First-principles data

hydroxylated wurtzite ZnO(0001), with 5.6 bridging OH per nm², surface Zn atom (bonded to 4 O; 1.2 Å below the adsorbate-free surface's top heavy atom; one of 3 alike) beside the adsorbed product of the step O-H* + WF6 → O-WF5* + HF, coverage 0.92 per nm² by r2SCAN ΔSCF on r2SCAN+rVV10 geometries (remark: its lab check passed, but had no case like this; the slab has an unscreened polarization field; the slab's own field lowers the top's lines by roughly 0.2 eV against the substrate's; the product may have lower forms) -> core-level Zn 2p3/2 binding-energy shift (relative to the substrate's own line) 0.55 eV, initial-state part of the Zn 2p3/2 shift (relative to the substrate's own line) 0.27 eV
clean surface of InGaZnO4 in the amorphous phase, surface Zn atom (bonded to 3 O, and to N of the adsorbate; 1.6 Å below the adsorbate-free surface's top heavy atom) beside reacted trisilylamine (split into H8NSi3 (on O and Zn) and H (on Ga)), θ = 0.86 nm⁻² by HSE06 ΔSCF on r2SCAN+rVV10 geometries (remark: its lab check passed, but had no case like this; one small patch, and a learned potential made the glass; other products may be lower) -> core-level Zn 2p3/2 binding-energy shift (relative to the substrate's own line) 0.29 eV